{"compound": "Ge atom occupying an Cu site in amorphous Cu50Zr50", "system": "mean over sites", "method": "RPBE on r²SCAN geometries", "remark": "not checked against measurements; a learned potential made the glass; only 2 sites gave a value; sites were chosen for an easy hop of the host's atom", "impurity–vacancy binding energy with a neighboring V_Cu (positive values mean attraction) [eV]": 0.04}
{"compound": "In atom occupying an Cu site in amorphous Cu50Zr50", "system": "mean over sites", "method": "PBEsol on r²SCAN geometries", "remark": "not checked against measurements; a learned potential made the glass; only 1 site gave a value; sites were chosen for an easy hop of the host's atom", "impurity–vacancy binding energy with a neighboring V_Cu (positive values mean attraction) [eV]": 0.53}